Calculations on a polar o-phase (Pca21) Hf₀.₅Zr₀.₅O₂ (111) film with 3 layers of metal ions and vacuum on both sides (polar axis c, Hf and Zr in alternate planes, with 4 × (O replaced by 2 F) on each face per 45 Å² cell) with LDA on r²SCAN+rVV10 geometries (remark: not checked against measurements; it may have no barrier to the lower form; only metastable) yield a vacuum level difference between the polar faces (positive minus negative) of -0.62 eV.